DFT results

According to GGA-PBEsol, In2GaAlAs4 in Pmm2 (ε_biax = +3.6% in the (010) plane) has a longest Ga bond length in the first coordination shell of 2.550 Å and a perpendicular strain ε_⊥ along the (010) normal of -2.043 %.